Computed values

With HSE06, we obtain for tetragonal TiSiO4 [I-4, tetragonal] ((001) in-plane biaxial strain of +3%, no out-of-plane cell relaxation) a calculated direct gap E_g,dir of 5.687 eV.
Calculations on SrV2O6 [C2/m] (on the lattice of CaV2O6) with HSE06 yield a calculated band gap of 4.54 eV.
With PBEsol, we obtain for SrCo2Sn2 [I4/mmm] a near-Fermi-level density of states (DOS, window half-width ≈ 0.2 eV) of 0.761 states/eV per atom, a VRH shear modulus G of 34.78 GPa, a modulus of elasticity (Hill average) of 90.91 GPa, a stiffness matrix element C11 of 124.6 GPa, a stiffness matrix element C12 of 48.39 GPa and a stiffness matrix element C13 of 62.47 GPa.
With PBEsol, we obtain for monoclinic Y2Au2SO3 [Pm, monoclinic] (remark: doubtful: the cell and its end members may not have kept one structure) a formation energy referenced to the R-3m phases of YAuO2 and YAuS2 of 78.64 meV/atom.
Calculations on cubic W3Ir [Pm-3n, cubic] (constrained to the Cr3Ir lattice) with PBEsol (remark: without LO-TO splitting) yield an ω_max(Γ) of 410 1/cm.
With MACE-MPA-0 (machine-learned potential), we obtain for rhombohedral CaB2ZrO6 [R-3c, rhombohedral] (remark: without LO-TO splitting) an ω_max(Γ) of 1171 1/cm.
Calculations on monoclinic ZrTiP2O [C2/m, monoclinic] with HISS+SOC yield a calculated band gap of 0.00 eV.
Calculations on rhombohedral ordered Mg0.5Zn0.5O [R-3m, rhombohedral] (shear strain of +3.6% between the [0001] and [11-20] directions) with mBEEF yield a strain energy E_s of 3.443 meV/atom and a τ_shear of 3.178 GPa.
Calculations on monoclinic ordered Cd0.2Mg0.6Zn0.2S0.4Te0.6 [Cm, monoclinic] (biaxially strained by -1.6% in the (001) plane) with TASK yield a calculated direct gap E_g,dir of 2.773 eV.
With rMS-RPBEl, we obtain for hexagonal SrAu3Zn2 [P6/mmm, hexagonal] (remark: doubtful: it includes the strain energy of another functional's geometry) a formation energy of -0.49 eV atom⁻¹.
Calculations on SrY2Te4 [P2/m] with GAM yield a volume per atom of 39.0 Å^3/atom.
With r2SCAN+SOC, we obtain for orthorhombic SnPbGe4 [Imm2, orthorhombic] a near-Fermi-level density of states (DOS, window half-width ≈ 0.2 eV) of 0.122 states/eV per atom.
With TM, we obtain for rhombohedral Mg2NiAg3 [R-3m, rhombohedral] a formation energy of 0.04 eV atom⁻¹.
Calculations on trigonal Fe2Ga2Ge [P-3m1, trigonal] with r²SCAN (remark: not the ground state) yield a formation energy of 0.00 eV atom⁻¹.
With PBEsol, we obtain for tetragonal ZrSnS4 [I-4, tetragonal] an electron band mass of 0.67 m_e.
Calculations on monoclinic Ti2Pt [C2/m, monoclinic] with r²SCAN yield a near-Fermi-level density of states (DOS, window half-width ≈ 0.4 eV) of 0.641 states/eV per atom.
With TASK, we obtain for CsRbZnS [F-43m] a harmonic average of the effective mass of holes over crystal directions of 1.245 m_e.
With optB88-vdW, we obtain for orthorhombic ScTi2B4 [Immm, orthorhombic] a near-Fermi-level density of states (DOS, window half-width ≈ 0.2 eV) of 0.474 states/eV per atom.
Calculations on rhombohedral CsScS2 [R-3m, rhombohedral] with LDA yield an electron band mass of 0.46 m_e.
With LDA, we obtain for tetragonal Cu3P2 [P-4m2, tetragonal] a near-Fermi-level density of states (DOS, window half-width ≈ 0.2 eV) of 0.398 states/eV per atom.
With DD-PBE0, we obtain for orthorhombic K2MgH3F [Immm, orthorhombic] (biaxially strained by -1% in the (001) plane) a calculated band gap of 6.37 eV.
Calculations on trigonal Mo3S3Se2Te [P3m1, trigonal] (uniaxial strain ∥ [1-100]: +1.6%, transverse dimensions constant) with r2SCAN+D3(BJ) yield a strain energy E_s of 2.932 meV/atom and an axial stress under uniaxial loading (tensile positive) of 2.904 GPa.
Calculations on FrRb3I4 [Cmmm] with DD-RSH-CAM yield a calculated band gap of 6.40 eV.
Calculations on monoclinic SrOBr [C2/m, monoclinic] (at p = 1.5 GPa) with r2SCAN+D3(BJ) yield a volume per atom of 22.0 Å^3/atom.
Calculations on tetragonal Cs2TaOF5 [I4mm, tetragonal] with MACE-MPA-0 (machine-learned potential) yield a volume per atom of 23.4 Å^3/atom.
Calculations on orthorhombic Cs2Ag2HfSe4 [C222, orthorhombic] with HSE06 yield a volume per atom of 32.9 Å^3/atom.
Calculations on cubic ordered Sc0.75Al0.25N [Pm-3m, cubic] (uniaxial strain ∥ [001]: -2.25%, transverse dimensions constant) with PBEsol yield a strain energy E_s of 7.982 meV/atom and an axial stress under uniaxial loading (tensile positive) of -10.85 GPa.
With r²SCAN, we obtain for rhombohedral Bi2S3 [R-3c, rhombohedral] (uniaxial strain ε = +0.8% along [0001]) (remark: without LO-TO splitting) an ω_max(Γ) of 288 1/cm.
With WC, we obtain for trigonal LiSrCuF6 [P312, trigonal] (uniaxial strain ∥ [1-100]: +2.25%, transverse dimensions constant) a maximum local spin moment of 1.113 μ_B.
Calculations on LaHfNi2Ge2 [P-3m1] with MACE-MPA-0 (machine-learned potential) (remark: without LO-TO splitting) yield an ω_max(Γ) of 213 1/cm.
Calculations on ilmenite-type MgGeO3 [R-3, rhombohedral] (uniaxial strain ε = +0.5% along [0001]) with HSE06+BSE yield a BSE refractive index at 589 nm of 1.910. When unstrained MgGeO3 (phase not stated) is measured, the refractive index is 1.741 (at 589 nm, least principal value).
With PBEsol, we obtain for tetragonal TiNi2Cu [I-4m2, tetragonal] an electrical resistivity at 300 K of 9.9 micro-ohm cm.